Relaxed structures from a DFT study of interstitial Ga near the interface of amorphous SiO2 on amorphous InGaZnO4 (model 2)

They can include metastable forms and reference structures, such as a clean host or a free molecule. Learned potentials proposed many of the starting structures, and made any amorphous part.

A periodic cell (Ga21In20O150Si35Zn20, charge +1), relaxed in HSE06:
246
Lattice="11 0 0 0 11 0 0 0 26.7144" pbc="T T T"
O 3.576 8.978 0.146
In 10.979 9.079 0.079
O 7.258 1.217 0.215
Zn 9.261 1.196 0.175
Zn 10.616 3.634 0.524
O 6.723 6.706 0.701
Zn 5.992 0.019 0.882
O 6.323 3.638 0.902
Ga 4.564 4.303 0.866
O 6.767 9.263 0.975
O 9.827 10.58 1.037
Zn 2.657 7.49 1.117
Ga 2.614 10.536 1.09
O 9.832 7.882 1.41
Zn 2.233 2.595 1.607
O 4.12 6.02 1.597
O 4.325 0.039 1.729
O 1.494 9.219 1.782
O 9.677 2.484 1.952
O 1.044 4.137 2.018
O 8.978 5.253 1.971
O 1.725 0.882 2.184
Zn 10.785 6.54 2.321
In 8.537 9.242 2.282
O 3.798 3.467 2.441
Zn 10.613 0.705 2.495
In 7.881 3.39 2.618
In 5.813 6.735 2.624
O 1.66 6.845 2.775
In 2.847 5.213 3.324
O 6.623 1.985 3.418
Ga 4.609 10.304 3.429
O 7.542 7.632 3.469
O 6.749 5.08 3.627
Ga 1.697 8.605 3.572
O 8.941 10.812 3.56
In 10.95 3.524 3.666
O 3.587 8.797 3.67
Ga 8.528 5.942 3.753
O 6.388 10.174 3.779
Zn 4.795 2.403 3.856
Zn 1.934 0.79 4.289
O 0.192 1.615 4.278
O 4.46 6.348 4.319
O 10.173 6.596 4.299
O 9.101 4.063 4.384
Ga 7.367 0.648 4.466
O 3.901 0.674 4.451
O 0.958 9.99 4.592
O 1.539 4.568 4.97
Zn 6.902 8.676 5.138
Zn 10.087 0.081 5.167
O 4.361 3.782 5.208
Ga 5.71 5.143 5.283
O 1.798 7.737 5.446
Ga 3.727 7.756 5.437
O 8.635 1.336 5.67
O 5.044 9.02 5.965
Ga 2.724 3.59 6.105
In 0.239 6.314 6.09
O 6.62 6.701 6.104
O 8.348 9.542 6.099
O 6.186 0.94 6.279
O 2.384 1.771 6.284
In 9.026 3.24 6.396
O 6.931 4.175 6.402
Ga 1.104 9.457 6.433
In 4.308 0.078 6.51
O 0.02 10.949 6.912
O 9.504 5.285 7.039
O 3.959 6.662 6.973
O 2.718 9.83 7.219
Zn 7.896 0.349 7.308
O 10.908 3.031 7.346
Ga 7.689 5.753 7.304
Ga 0.884 1.479 7.404
Zn 6.244 2.613 7.378
O 10.883 8.285 7.397
Zn 5.546 7.725 7.484
Ga 9.055 8.793 7.584
O 2.907 4.108 7.831
O 8.098 2.264 8.144
O 1.055 6.035 8.107
Ga 2.969 5.951 8.331
O 8.197 7.35 8.313
O 4.39 0.592 8.588
Zn 10.937 4.492 8.643
O 8.38 10.075 8.783
Zn 3.328 2.501 8.87
O 5.411 3.02 9.049
O 7.164 5.224 9.049
O 1.642 1.465 9.076
O 5.41 8.712 9.051
Ga 0.647 7.796 9.209
In 3.534 9.676 9.158
O 2.546 7.699 9.492
O 4.157 5.739 9.79
Ga 8.68 6.159 9.805
Ga 8.603 2.662 9.852
Ga 5.641 4.627 9.928
O 0.49 9.546 10.026
O 9.477 4.363 10.127
Zn 9.809 10.537 10.053
O 9.966 1.473 10.175
O 10.298 7.051 10.187
In 6.997 8.928 10.323
In 5.229 1.306 10.446
Ga 0.691 1.96 10.545
O 3.668 2.62 10.851
O 1.024 3.769 10.881
O 3.463 10.53 11.046
O 7.354 2.117 11.124
Ga 3.683 7.028 11.138
O 7.853 7.1 11.173
O 6.071 10.61 11.297
O 8.687 9.704 11.529
Ga 2.716 3.87 11.7
O 5.931 4.725 11.744
In 1.544 10.075 11.739
Zn 10.559 4.628 11.942
O 5.276 7.836 11.871
O 0.918 1.069 12.121
In 9.624 7.92 12.249
O 2.673 8.216 12.241
O 2.995 5.635 12.255
In 7.579 0.361 12.468
Zn 6.916 3.362 12.694
O 10.757 6.289 12.807
In 6.666 6.391 12.784
In 4.35 9.596 12.761
Zn 1.445 7.011 13.185
O 0.28 9.026 13.281
O 6.16 1.81 13.499
O 2.58 3.386 13.466
O 10.325 3.422 13.642
O 8.065 4.688 13.587
O 8.134 7.555 13.829
O 2.417 10.421 13.791
O 8.916 0.615 13.895
In 0.941 2.071 13.919
O 5.575 10.452 14.154
In 3.443 5.041 14.303
O 5.25 6.188 14.412
Si 1.104 9.809 14.477
Si 9.162 4.047 14.624
Si 5.596 0.952 14.763
O 0.137 0.022 14.993
O 2.148 6.468 15.091
Si 9.498 10.904 15.184
O 4.147 1.49 15.257
Si 8.124 8.05 15.371
O 8.997 9.395 15.397
O 8.312 2.967 15.485
O 3.99 8.204 15.605
Si 5.265 7.211 15.705
O 1.395 8.866 15.745
O 1.643 2.41 15.758
O 9.851 4.966 15.792
O 6.551 8.146 15.77
O 6.586 1.091 16.049
Si 2.492 7.737 16.063
Si 3.164 2.362 16.174
O 3.874 3.938 16.183
O 9.162 0.71 16.532
Si 7.965 1.789 16.529
O 8.716 7.109 16.517
O 5.06 6.197 16.949
Si 9.378 5.78 17.117
Si 4.658 4.714 17.439
O 2.536 7.513 17.644
O 3.174 1.896 17.707
O 5.951 3.897 17.849
O 7.921 2.333 18.048
O 8.32 4.953 18.015
O 10.535 6.248 18.145
O 0.747 0.762 18.446
Si 7.396 3.76 18.57
O 3.66 4.781 18.677
Si 2.023 1.737 18.824
Si 2.591 7.888 19.218
O 1.405 3.166 19.254
O 9.826 9.807 19.298
O 3 9.419 19.51
Si 10.849 0.049 19.602
Si 10.832 6.569 19.713
O 1.155 7.482 19.81
O 2.87 1.041 20.024
O 3.693 7.008 19.991
O 7.288 3.79 20.179
Si 3.771 5.416 20.169
O 9.961 1.15 20.412
O 0.044 5.131 20.451
O 9.694 7.465 20.461
Si 1.2 4.004 20.62
Si 9.275 9.019 20.646
O 0.944 10.452 20.647
Si 2.539 10.558 20.574
O 5.159 5.099 20.855
O 2.562 4.787 21.015
O 7.685 9.092 21.009
Si 6.491 4.441 21.434
O 0.932 2.9 21.762
Si 9.424 0.618 21.852
O 9.81 9.997 21.889
O 7.807 0.587 21.965
O 3.136 10.409 22.049
O 7.346 5.6 22.134
Si 7.238 10.075 22.25
O 5.643 10.055 22.294
O 6.064 3.33 22.529
O 10.056 1.553 23.005
Si 4.371 10.706 23.023
Si 0.452 2.363 23.189
O 4.646 1.269 23.29
O 9.504 4.976 23.424
O 8.83 7.428 23.399
Si 8.191 5.933 23.465
Si 5.209 2.701 23.721
O 7.766 9.719 23.751
O 1.427 1.347 24.01
O 0.755 6.285 24.032
O 0.485 3.633 24.181
O 3.928 3.604 24.183
Si 10.758 5.045 24.41
Si 8.84 8.693 24.41
O 4.076 10.043 24.464
O 3.133 7.553 24.609
O 7.388 5.676 24.823
O 10.234 9.287 24.886
O 6.091 2.601 25.078
Si 1.88 6.66 25.126
Si 4.041 8.695 25.339
O 5.573 8.179 25.467
Si 1.337 1.362 25.63
Si 3.301 3.865 25.646
O 2.415 5.202 25.642
O 8.176 8.123 25.816
O 10.385 5.181 26.003
O 10.955 1.921 26.244
O 2.457 2.514 26.194
O 1.706 10.92 26.231
O 8.452 3.379 26.282
Si 6.998 2.738 26.386
O 1.269 7.387 26.427
Si 6.747 8.087 26.547
In 8.376 5.559 26.62

A periodic cell (Ga21In20O150Si35Zn20, net moment 1 μB), relaxed in HSE06:
246
Lattice="11 0 0 0 11 0 0 0 26.7144" pbc="T T T"
O 3.571 8.979 0.131
In 10.976 9.079 0.073
O 7.256 1.214 0.205
Zn 9.264 1.211 0.188
Zn 10.627 3.64 0.53
O 6.721 6.708 0.688
Zn 5.998 0.025 0.903
O 6.325 3.642 0.879
Ga 4.566 4.309 0.863
O 6.769 9.267 0.966
O 9.829 10.58 1.028
Zn 2.653 7.491 1.115
Ga 2.61 10.538 1.085
O 9.828 7.874 1.387
Zn 2.233 2.597 1.618
O 4.113 6.024 1.588
O 4.321 0.037 1.724
O 1.492 9.219 1.77
O 9.663 2.476 1.93
O 1.035 4.131 2
O 8.967 5.244 1.961
O 1.718 0.88 2.171
Zn 10.774 6.54 2.324
In 8.543 9.234 2.281
O 3.807 3.466 2.43
Zn 10.605 0.709 2.496
In 7.879 3.39 2.622
In 5.799 6.761 2.627
O 1.653 6.849 2.769
In 2.845 5.216 3.323
O 6.619 1.974 3.401
Ga 4.604 10.297 3.427
O 7.546 7.637 3.466
O 6.737 5.085 3.619
Ga 1.693 8.606 3.568
O 8.942 10.81 3.555
In 10.961 3.542 3.683
O 3.585 8.789 3.658
Ga 8.518 5.943 3.75
O 6.385 10.172 3.774
Zn 4.794 2.399 3.852
Zn 1.929 0.79 4.282
O 0.188 1.618 4.271
O 4.451 6.339 4.331
O 10.165 6.599 4.292
O 3.893 0.672 4.442
O 9.09 4.061 4.38
Ga 7.365 0.644 4.459
O 0.952 9.993 4.588
O 1.546 4.568 4.979
Zn 6.896 8.672 5.136
Zn 10.088 0.085 5.165
O 4.383 3.759 5.227
Ga 5.714 5.138 5.281
O 1.799 7.748 5.447
Ga 3.723 7.751 5.441
O 8.629 1.332 5.666
O 5.036 9.02 5.964
Ga 2.736 3.579 6.104
In 0.251 6.301 6.08
O 6.619 6.701 6.112
O 8.336 9.543 6.106
O 6.178 0.939 6.281
O 2.39 1.759 6.295
In 9.022 3.236 6.392
O 6.936 4.175 6.41
Ga 1.102 9.452 6.432
In 4.292 0.086 6.506
O 0.016 10.945 6.915
O 3.953 6.671 6.992
O 9.503 5.279 7.068
O 2.71 9.834 7.23
Zn 7.883 0.343 7.3
Ga 7.686 5.751 7.313
Ga 0.886 1.472 7.41
Zn 6.234 2.612 7.377
O 10.899 3.016 7.354
O 10.886 8.284 7.412
Zn 5.543 7.731 7.487
Ga 9.06 8.789 7.581
O 2.909 4.097 7.835
O 8.093 2.257 8.146
O 1.061 6.043 8.142
Ga 2.97 5.934 8.339
O 8.194 7.356 8.329
O 4.388 0.592 8.595
Zn 10.911 4.505 8.613
O 8.385 10.075 8.787
Zn 3.33 2.492 8.873
O 1.638 1.459 9.088
O 5.418 3.012 9.063
O 7.16 5.227 9.065
O 5.413 8.713 9.061
Ga 0.653 7.787 9.216
In 3.533 9.676 9.161
O 2.558 7.704 9.526
Ga 8.605 2.667 9.847
O 4.147 5.722 9.808
Ga 8.681 6.162 9.811
Ga 5.638 4.621 9.938
O 0.505 9.544 10.036
Zn 9.832 10.537 10.034
O 9.477 4.367 10.139
O 9.961 1.474 10.195
O 10.297 7.061 10.209
In 7.025 8.94 10.297
In 5.223 1.292 10.451
Ga 0.688 1.964 10.551
O 3.668 2.616 10.86
O 1.026 3.763 10.918
O 7.364 2.125 11.132
Ga 3.671 7.036 11.137
O 3.477 10.537 11.056
O 7.853 7.109 11.181
O 6.088 10.602 11.313
O 8.712 9.713 11.527
Ga 2.724 3.872 11.706
In 1.554 10.077 11.749
O 5.922 4.723 11.762
Zn 10.558 4.637 11.939
O 5.264 7.824 11.885
O 0.914 1.065 12.129
In 9.63 7.922 12.246
O 2.983 5.643 12.264
O 2.674 8.226 12.266
In 7.624 0.378 12.438
Zn 6.911 3.359 12.7
O 10.75 6.287 12.831
In 6.661 6.398 12.781
In 4.372 9.598 12.753
Zn 1.439 7.016 13.185
O 0.281 9.026 13.302
O 6.18 1.79 13.505
O 2.602 3.386 13.479
O 8.061 4.683 13.603
O 10.327 3.416 13.653
O 8.132 7.558 13.838
O 2.413 10.438 13.806
O 8.911 0.612 13.918
In 0.955 2.076 13.916
O 5.551 10.437 14.191
In 3.451 5.055 14.298
O 5.258 6.193 14.43
Si 1.107 9.814 14.489
Si 9.164 4.04 14.629
Si 5.601 0.942 14.767
O 0.137 0.021 15.016
O 2.151 6.47 15.101
Si 9.501 10.9 15.2
O 4.161 1.508 15.258
Si 8.127 8.049 15.377
O 9.002 9.391 15.419
O 8.316 2.964 15.501
O 3.996 8.203 15.634
Si 5.272 7.214 15.721
O 1.647 2.413 15.762
O 9.856 4.957 15.8
O 6.558 8.149 15.793
O 1.406 8.874 15.762
O 6.586 1.084 16.061
Si 2.494 7.737 16.071
Si 3.17 2.372 16.169
O 3.876 3.949 16.189
Si 7.965 1.783 16.537
O 8.72 7.104 16.522
O 9.161 0.703 16.55
O 5.077 6.2 16.97
Si 9.38 5.774 17.118
Si 4.66 4.717 17.445
O 3.181 1.901 17.704
O 2.529 7.498 17.654
O 5.947 3.893 17.862
O 8.32 4.95 18.02
O 7.918 2.329 18.057
O 10.537 6.24 18.149
O 0.75 0.761 18.436
Si 7.395 3.757 18.574
O 3.657 4.785 18.68
Si 2.026 1.737 18.814
O 1.405 3.165 19.246
Si 2.588 7.882 19.222
O 9.828 9.803 19.286
O 3 9.415 19.503
Si 10.85 0.047 19.589
Si 10.832 6.565 19.715
O 1.152 7.48 19.82
O 2.87 1.038 20.015
O 3.688 7.006 20.003
O 7.293 3.789 20.183
Si 3.769 5.413 20.172
O 9.961 1.149 20.396
O 0.045 5.126 20.452
O 9.691 7.463 20.455
Si 1.2 3.997 20.618
Si 9.274 9.019 20.636
O 0.943 10.449 20.634
Si 2.538 10.556 20.566
O 5.159 5.095 20.852
O 2.561 4.78 21.015
O 7.684 9.096 20.993
Si 6.494 4.441 21.436
O 0.933 2.884 21.749
Si 9.423 0.621 21.837
O 7.805 0.591 21.938
O 9.81 10 21.874
O 3.133 10.402 22.039
O 7.344 5.608 22.126
Si 7.236 10.08 22.234
O 5.641 10.062 22.273
O 6.068 3.329 22.527
O 10.052 1.555 22.989
Si 4.37 10.707 23.011
Si 0.449 2.362 23.183
O 4.636 1.273 23.261
O 9.507 4.992 23.404
O 8.82 7.443 23.38
Si 8.191 5.944 23.458
Si 5.203 2.699 23.715
O 7.769 9.733 23.732
O 1.424 1.347 24
O 0.755 6.29 24.018
O 0.481 3.641 24.156
O 3.927 3.607 24.17
Si 10.755 5.052 24.4
Si 8.837 8.702 24.401
O 4.08 10.043 24.449
O 3.135 7.557 24.59
O 7.39 5.681 24.811
O 10.235 9.288 24.87
O 6.081 2.58 25.067
Si 1.883 6.664 25.114
Si 4.042 8.696 25.331
O 5.573 8.182 25.455
Si 1.339 1.367 25.625
Si 3.307 3.869 25.641
O 2.416 5.203 25.618
O 8.168 8.138 25.798
O 10.378 5.181 25.987
O 10.956 1.931 26.225
O 2.462 2.516 26.178
O 8.446 3.373 26.24
O 1.711 10.925 26.217
Si 6.996 2.731 26.373
O 1.272 7.391 26.41
Si 6.745 8.091 26.542
In 8.364 5.544 26.622

A periodic cell (Ga41In40O300Si70Zn40, charge +2, net moment 1 μB), relaxed in HSE06:
491
Lattice="11 11 0 -11 11 0 0 0 26.7144" pbc="T T T"
In 0.076 9.027 0.023
O -4.137 12.179 0.028
O 6.931 12.317 0.111
In 0.023 20.016 0.105
O 3.547 9.034 0.152
O -7.138 9.391 0.158
Zn -2.043 12.028 0.16
Zn 8.953 12.04 0.199
O -3.749 14.717 0.404
Zn -0.459 3.397 0.535
O -3.761 3.814 0.5
Zn -5.337 10.716 0.574
Zn -0.375 14.441 0.615
O -4.265 6.771 0.652
O 6.738 6.807 0.71
O -4.117 9.31 0.887
O 6.872 9.377 0.944
O -1.223 10.473 0.916
O 9.786 10.524 1.017
Zn 5.884 11.015 0.964
Ga 2.555 10.53 1.126
Ga -8.443 10.649 1.116
O -1.07 7.734 1.245
Zn 2.78 7.567 1.295
Zn 2.751 18.641 1.293
O -1.101 18.867 1.456
Zn 2.048 2.703 1.572
O -1.57 2.323 1.72
O 4.048 6.197 1.741
Zn 0.071 6.25 1.715
O -1.607 13.271 1.701
Zn 2.258 13.639 1.711
O 4.049 17.342 1.706
O 1.473 9.161 1.796
O 4.235 11.005 1.814
O 1.605 20.221 1.793
O 0.806 4.174 1.919
O -6.665 11.304 1.895
O -1.915 5.281 1.994
O 0.845 15.112 2.028
O -2.013 16.296 1.99
O -9.347 11.932 2.143
O 1.636 11.882 2.142
In -2.339 9.087 2.165
Ga -6.102 13.207 2.176
In 8.572 9.215 2.313
Zn -0.18 17.403 2.253
Zn -0.39 11.732 2.357
Zn -0.475 0.761 2.457
In -3.108 3.439 2.597
In -5.169 6.68 2.564
In 5.806 6.682 2.597
In -3.079 14.452 2.551
O -7.494 14.279 2.697
O 1.546 6.77 2.918
O 3.462 14.396 2.939
O 1.573 17.873 2.928
In 2.943 16.339 3.237
In 2.994 5.275 3.317
O -3.442 7.655 3.384
O -1.919 10.708 3.441
O -4.473 13.01 3.413
O 6.591 13.044 3.395
O 7.522 7.638 3.471
Ga 4.549 10.265 3.503
O -4.185 5.113 3.617
Ga 1.576 8.527 3.632
Ga -6.389 10.305 3.593
O 8.929 10.832 3.561
Ga 1.67 19.625 3.642
Ga -2.347 6.015 3.718
O -7.425 8.819 3.706
O 3.492 8.78 3.731
O -4.222 16.068 3.654
In 0.091 3.698 3.829
O -4.596 10.176 3.79
O 6.354 10.205 3.77
Ga -2.468 16.976 3.763
In 0.127 14.657 3.918
Zn 4.772 13.428 3.969
Ga -3.421 11.543 4.128
O 0.183 1.707 4.178
O 0.139 12.656 4.199
Zn 1.908 11.827 4.264
Zn -9.054 11.899 4.315
O -1.87 14.999 4.333
O -0.837 17.568 4.338
O -1.825 4.101 4.368
O 4.512 6.372 4.419
O 4.495 17.332 4.417
O -0.951 6.809 4.548
O 3.862 11.65 4.503
Ga 7.333 11.697 4.451
O 0.913 10.006 4.596
O -10.035 10.066 4.603
O -7.075 11.661 4.614
O 1.633 4.625 4.979
Zn -5.718 13.179 5.002
Zn -4.061 8.627 5.116
Zn 6.888 8.712 5.123
Zn -0.873 11.137 5.142
Zn 10.093 11.171 5.137
O 1.59 15.703 5.079
Ga -5.259 16.215 5.345
Ga 5.787 16.171 5.285
O -6.568 14.832 5.372
Ga -7.269 7.752 5.482
O 1.777 7.788 5.543
Ga 3.704 7.783 5.472
O -2.508 12.316 5.538
O 4.573 14.714 5.518
O 1.797 18.822 5.515
O 8.63 12.393 5.639
O 5.042 9.045 5.97
O -5.971 9.07 5.978
O -4.366 6.775 6.118
O -2.71 9.622 6.092
O 8.309 9.572 6.117
Ga 2.806 14.662 6.124
In 0.258 17.378 6.104
Ga 2.736 3.647 6.154
In 0.18 6.437 6.195
O 6.657 6.726 6.159
O 6.193 11.98 6.239
O 2.352 12.861 6.228
O -8.663 12.835 6.283
In -2.034 14.234 6.342
In -1.976 3.293 6.399
O -3.95 4.258 6.396
Ga 1.106 9.511 6.448
In 4.327 11.097 6.523
O -5.032 12.178 6.53
O -4.059 15.179 6.46
Ga 1.07 20.515 6.46
In -6.767 11.014 6.689
O -0.007 0.022 6.892
O 0.011 11.017 6.898
O 3.961 6.712 7.023
O -1.497 16.298 7.024
O 3.945 17.739 7.056
O -1.479 5.331 7.167
O 2.71 9.898 7.246
Zn -3.196 11.399 7.226
O -0.133 14.052 7.247
O -0.096 3.103 7.338
Ga -3.28 5.837 7.314
O -8.355 9.825 7.339
Zn 7.89 11.401 7.295
Zn 6.195 13.706 7.273
Ga 0.851 1.541 7.421
O -0.13 8.365 7.441
Ga 0.9 12.544 7.38
Ga -3.285 16.773 7.357
O -0.149 19.349 7.423
Zn -5.445 7.767 7.52
Zn 5.556 7.767 7.5
Ga -1.951 8.878 7.561
Ga -1.982 19.827 7.6
Zn -4.736 13.772 7.696
O 2.918 4.144 7.89
O 2.824 15.162 7.873
O -2.864 13.287 8.133
O 8.069 13.298 8.131
O 1.028 17.118 8.137
O 1.061 6.09 8.165
O -2.819 7.458 8.324
Ga 2.979 5.996 8.378
Ga 2.938 16.987 8.373
O -2.798 18.364 8.356
Zn -0.092 15.535 8.519
O 4.433 11.622 8.582
Zn -0.1 4.551 8.679
O -2.623 10.173 8.745
O -6.749 11.597 8.725
O 8.37 10.119 8.792
Zn -7.714 13.538 8.932
Zn 3.363 13.567 8.867
O -3.88 5.342 9.043
O 1.695 12.52 9.033
O 5.411 14.092 8.986
O -5.597 8.779 9.074
O 5.412 8.755 9.064
O -9.42 12.52 9.092
O -3.825 16.206 9.103
Ga 0.651 7.826 9.239
In 3.534 9.723 9.17
Ga 0.628 18.856 9.23
In -7.511 9.65 9.275
O -5.623 14.005 9.327
O 2.561 7.734 9.531
O 2.522 18.722 9.566
Ga -2.425 2.702 9.836
O 4.18 5.781 9.83
Ga -2.353 6.231 9.814
Ga -2.297 13.719 9.833
O 4.118 16.759 9.83
Ga -2.298 17.195 9.841
Ga 5.625 15.676 9.911
O 0.533 9.584 10.011
Zn -1.13 10.592 9.972
O -0.934 12.513 10.045
Ga -5.347 15.677 10.048
O 0.522 20.625 10.034
O -1.594 4.416 10.149
Zn 9.805 10.577 10.052
O -1.438 15.433 10.069
O -1.068 1.518 10.208
O -0.722 7.096 10.2
In -3.934 9.05 10.246
O -0.718 18.156 10.233
In 6.985 8.956 10.352
In 5.287 12.352 10.403
Ga 0.76 12.99 10.52
Ga 0.659 2.011 10.576
In -6.034 12.226 10.656
O 3.726 13.65 10.843
O 0.944 3.838 10.881
O -7.549 13.588 10.929
O 1.078 14.779 10.915
O 3.457 10.577 11.046
O 7.319 13.153 11.104
Ga 3.685 7.09 11.152
O -3.181 7.205 11.164
O -7.495 10.528 11.184
O -4.82 10.7 11.245
O -3.393 13.279 11.22
Ga 3.647 18.036 11.187
O -3.158 18.118 11.195
O 6.069 10.649 11.313
O 8.683 9.742 11.533
O -2.227 9.776 11.474
Ga 2.617 3.951 11.727
Ga 2.764 14.874 11.712
O 5.923 15.769 11.729
In -9.481 10.117 11.791
In 1.548 10.103 11.751
Zn -0.52 4.691 11.946
O 5.286 7.886 11.881
Zn -0.393 15.655 11.911
O -5.117 15.767 11.86
O -5.803 7.841 11.959
O 0.901 1.108 12.148
O 0.907 12.09 12.102
In -1.385 7.982 12.25
O 2.966 5.701 12.254
O 2.687 8.273 12.271
O 2.971 16.643 12.288
In -1.387 18.959 12.266
O 2.598 19.223 12.277
In -3.295 11.482 12.354
In 7.594 11.404 12.467
In 4.364 9.66 12.75
Zn -4.028 14.407 12.723
Zn 6.885 14.402 12.683
O -0.266 6.345 12.813
In -4.345 6.442 12.767
O -0.284 17.301 12.82
In -4.328 17.44 12.825
In -6.732 9.51 12.94
Zn 1.424 7.069 13.191
Zn 1.409 17.982 13.198
O 0.297 9.061 13.305
O 0.234 20.073 13.309
O -4.878 12.809 13.392
O 2.5 3.486 13.496
O 6.184 12.836 13.507
O 2.651 14.364 13.472
O -0.714 3.456 13.624
O -2.95 4.737 13.553
O -0.637 14.458 13.605
O -2.901 15.763 13.59
O -2.872 7.59 13.826
O -8.6 10.414 13.842
O 2.421 10.494 13.798
O -2.874 18.624 13.845
In 0.899 2.13 13.934
O -2.079 11.643 13.893
O 8.967 11.685 13.863
In 0.965 13.091 13.898
O -5.488 10.471 14.203
O 5.585 10.475 14.167
In 3.453 5.113 14.288
In 3.469 16.045 14.303
O -5.723 6.179 14.43
O 5.258 6.246 14.441
Si 1.12 9.863 14.49
Si 1.075 20.814 14.513
Si -1.871 4.088 14.601
Si -1.79 15.093 14.587
Si -5.423 11.998 14.701
Si 5.607 11.976 14.765
O -10.852 11.049 15.031
O 0.139 11.065 14.998
O 2.159 6.543 15.068
O 2.137 17.451 15.069
Si -1.498 10.928 15.173
Si 9.508 10.971 15.17
O -6.86 12.59 15.184
O 4.165 12.529 15.255
Si -2.867 8.078 15.369
O -1.993 9.42 15.383
O 8.956 9.489 15.393
O -2.645 13.991 15.414
Si -2.848 19.108 15.389
O -2.743 3.021 15.456
O -7.019 8.194 15.558
O 4.021 8.26 15.64
Si -5.724 7.218 15.707
Si 5.284 7.253 15.745
O 1.644 13.435 15.746
O 1.618 2.43 15.768
O -1.161 4.991 15.765
O -4.441 8.156 15.783
O 1.429 8.938 15.767
O -1.097 15.99 15.764
O 1.375 19.843 15.758
O 6.596 8.144 15.852
O 6.6 12.097 16.049
O -4.422 12.176 15.974
Si 2.484 18.715 16.034
Si 2.513 7.791 16.057
Si -7.848 13.416 16.134
O 3.829 4.005 16.166
Si 3.166 13.396 16.156
O 3.859 14.979 16.183
O -2.238 7.157 16.515
O -1.858 11.725 16.518
O 9.191 11.795 16.507
Si -3.027 12.83 16.46
Si 7.964 12.834 16.505
O -2.124 18.202 16.485
O -5.943 6.23 16.966
O 5.062 6.231 16.976
Si -1.611 5.803 17.096
Si -1.59 16.811 17.072
Si 4.633 4.746 17.427
Si 4.657 15.739 17.436
O 2.537 7.502 17.627
O 2.544 18.441 17.603
O -7.802 12.931 17.662
O 3.191 12.943 17.691
O -5.091 14.884 17.798
O 5.952 14.902 17.79
O -2.769 16.041 17.86
O -2.703 5.003 17.974
O -3.058 13.397 17.968
O 7.941 13.369 18.022
O -0.433 6.193 18.132
O -0.457 17.149 18.171
O 0.771 0.776 18.413
O 0.782 11.791 18.428
Si -3.605 3.791 18.517
Si -3.616 14.815 18.459
O 3.657 4.824 18.68
O 3.692 15.799 18.698
Si -8.945 12.748 18.782
Si 2.053 12.769 18.813
Si 2.58 7.921 19.185
O -1.087 9.775 19.25
Si 2.575 18.883 19.157
O 1.455 3.166 19.265
O 1.439 14.184 19.287
O -1.124 20.772 19.259
O -8.034 9.432 19.352
O 2.994 9.459 19.423
Si 10.871 11.043 19.558
Si -0.111 11.054 19.571
Si -0.124 6.544 19.689
Si -0.142 17.532 19.717
O 1.14 7.534 19.773
O 1.14 18.502 19.759
O 3.651 7.057 20.008
O -8.077 12.037 19.956
O 2.926 12.072 19.991
O 3.661 18.047 19.989
O -3.713 3.795 20.115
O -3.653 14.86 20.063
Si 3.817 5.472 20.16
Si 3.814 16.462 20.176
O -1.058 1.126 20.346
O -1.285 7.418 20.421
O -1.051 12.127 20.361
O -1.289 18.426 20.446
O 0.16 5.139 20.464
Si -8.428 10.549 20.463
Si 2.586 10.587 20.518
O 0.13 16.137 20.511
Si 1.296 3.994 20.643
Si -1.663 8.983 20.583
O -10.021 10.486 20.615
O 0.99 10.512 20.641
Si -1.688 19.987 20.606
O 5.283 5.3 20.739
Si 1.277 15 20.672
O 5.256 16.275 20.805
O -3.251 9.042 20.943
O 2.68 4.747 21.044
O 7.727 9.037 20.99
O 2.656 15.77 21.052
Si -4.473 15.476 21.308
Si 6.48 15.414 21.367
O 1.007 2.881 21.782
O -1.144 9.966 21.828
O 9.844 9.982 21.835
Si -1.566 11.579 21.801
Si 9.407 11.587 21.783
O 1.01 13.884 21.809
O -7.754 10.321 21.886
O -3.184 11.516 21.932
O 7.792 11.522 21.92
O 3.235 10.402 21.956
O -3.542 16.467 22.141
O -3.571 5.404 22.18
Si -3.683 9.975 22.221
O -5.099 14.287 22.197
O -5.27 9.817 22.313
Si 7.286 9.993 22.254
O 5.849 14.232 22.262
O 5.7 9.85 22.365
O -0.958 1.533 22.923
Si -6.555 10.562 22.905
Si 4.418 10.562 23.014
O -0.926 12.512 22.95
Si 0.474 2.252 23.152
O -6.158 12.097 23.153
Si 0.487 13.274 23.194
O -2.126 7.342 23.317
O -1.305 4.949 23.374
Si -2.681 5.82 23.448
O 4.826 12.077 23.369
O -1.305 16.013 23.402
Si -2.69 16.866 23.444
O -2.146 18.394 23.362
Si -5.689 13.584 23.488
Si 5.28 13.594 23.605
O -3.079 9.667 23.708
O 7.897 9.712 23.745
O -9.627 12.163 23.978
O 1.405 12.225 24.042
O -7.033 14.296 24.113
O 0.519 3.436 24.243
O 3.944 14.348 24.192
O 1.005 5.961 24.332
Si -2.047 8.586 24.344
O -7.025 9.956 24.322
O 0.504 14.485 24.255
O 3.911 9.855 24.368
O 0.994 17.023 24.378
Si -2.084 19.631 24.4
Si -0.17 4.858 24.485
Si -0.177 15.905 24.523
O -4.545 13.663 24.645
O 6.436 13.74 24.742
O -3.433 5.555 24.821
O -0.605 9.069 24.808
O -3.487 16.566 24.789
O 3.254 7.303 24.874
O -0.657 20.133 24.887
O 3.24 18.464 24.953
Si 2.129 6.291 25.443
O -5.335 8.318 25.411
Si 4.042 8.63 25.391
Si -6.891 8.761 25.374
O 5.627 8.311 25.49
Si 2.117 17.404 25.474
Si 1.178 1.21 25.594
Si -7.532 14.425 25.63
O -2.75 8.066 25.747
Si 1.214 12.278 25.66
Si 3.475 14.522 25.722
O -2.782 19.088 25.8
O 2.853 4.879 25.91
O 2.852 15.998 25.945
O -0.756 4.877 26.022
O -0.786 15.893 26.05
O -0.244 1.739 26.147
O -9.431 10.786 26.246
O -0.226 12.786 26.194
O -8.657 13.328 26.189
O 1.579 10.825 26.268
O 2.341 13.417 26.268
Si -4.624 13.67 26.253
Si 6.339 13.785 26.356
Si -4.17 8.12 26.484
Si 6.802 8.178 26.557
O -6.239 13.979 26.578
In -2.664 5.589 26.705
O 1.378 6.971 26.709
O 4.753 14.109 26.669
In -2.718 16.575 26.669
O 1.382 18.171 26.689
